DFT results

- full-Heusler Co2GaMn: DFT-HSE06 (remark: doubtful) lowest optical phonon frequency at Γ (imaginary shown as negative) 181.4 cm-1
- VCo3S4 (P-43m): PET-OMat-S (machine-learned potential) longitudinal sound velocity vl (polycrystalline) 3.984 km/s, vt (polycrystal) 1.889 km/s, ΘD (elastic) 242.6 K
- monoclinic molybdenum iodide MoI3 (C2/m): DFT-HSE06 largest atomic spin magnetic moment 2.523 Bohr magnetons
- monoclinic MgPb2S2Se2Sn (P2/m): DFT-PBEsol GH 30.13 GPa, modulus of elasticity (Hill average) 77.27 GPa, Γ-point frequency of the computational cell's topmost phonon branch 221.6 cm-1, Poisson's ratio (Hill) 0.282, longitudinal sound velocity vl (polycrystalline) 3.887 km/s, vt (polycrystal) 2.141 km/s
- monoclinic cesium sodium tin oxide CsNaSn2O3 (C2): DFT-PBEsol lowest optical phonon frequency at Γ (imaginary shown as negative) 29.39 cm-1, average ε∞ 4.361, n_avg (long-wavelength limit, mean over directions) 2.088
- PtAl6Si2 (P-62m): DFT-r2SCAN N(E) within ~0.2 eV of EF 0.246 states/eV per atom
- Ca2LaO3 (P-3m1): DFT-PBEsol ρ 5.083 g cm⁻³, average nearest-neighbor distance 2.417 Å, lattice constant a 3.417 Å, length of lattice vector c 8.629 Å, average of the 6 shortest interatomic distances from the La site 2.541 Å
- tetragonal intermetallic VRuPt2 (P4/mmm): r2SCAN+rVV10 (remark: doubtful) mean atomic volume 14.1 Å3/atom
- cubic intermetallic Mo3Pd (Pm-3n), at the lattice parameters of Nb3Pd: DFT-r2SCAN calculated band gap 0.00 eV
- rhombohedral ordered Ba0.5Sr0.5HfO3 (R3), +2.25% shear, axes [0001] and [11-20]: DFT-PBEsol energy relative to the unstrained structure 1.029 meV atom⁻¹, shear stress component 0.969 GPa
- monoclinic Br2I2OTe (C2/m): rVV10 calculated band gap 0.00 eV
- GaBiSe (P21/m): HSE06+D3(BJ) calculated minimum direct band gap 0.901 eV, hole conductivity effective mass (directional harmonic mean) 0.131 m0, GH 15.69 GPa, modulus of elasticity (Hill average) 39.06 GPa, Poisson's ratio (Hill) 0.245